First-principles data

Nb2Si (I4/mcm); r2SCAN; average energy of a set of vacancies: 2.78 eV
HfTaN3 (R-3); r2SCAN; mass density: 11.07 g cm⁻³; atomisation energy per atom: 7.25 eV/atom
Hf3TaWSi3N(11-21) slab (P-31m); PBEsol; E_surf: 2.60 J m-2
Cs3Zn3As2P (Cmcm); r2SCAN; formation enthalpy: -0.56 eV/atom
Li2In3GaAs2Te2Se2 (P-4m2); r2SCAN+rVV10; formation enthalpy: -0.67 eV/atom
Rb2KGaO(O2)2 (P-1); HSE06; calculated smallest valence-to-conduction band separation at the same k-point: 4.68 eV; calculated energy gap including spin-orbit interaction: 4.63 eV
Y4Zr3Nb4C8 (C2/m); r2SCAN; mass density: 5.90 g cm⁻³; E_hull (compound itself excluded from the hull): 107 meV/atom; atomisation energy per atom: 6.93 eV/atom; Fermi-level density of states: 0.43 per eV per atom
Bi3RhNb11WO36 (P1); HSE06; calculated VBM–CBM gap: 3.26 eV